Calculations on the reaction GeH3(g) + H* → GeH4(g) (abstraction by a radical) at a surface Ge atom on H/Ge(111) (1.25 nm² simulation cell) with r2SCAN+rVV10 yield a Ge-H distance at the transition state (a bond that the reaction forms) of 2.27 Å, a Ge-H distance at the transition state (a bond that the reaction breaks) of 1.59 Å and a lower bound on the transition state's imaginary frequency of 568 cm-1.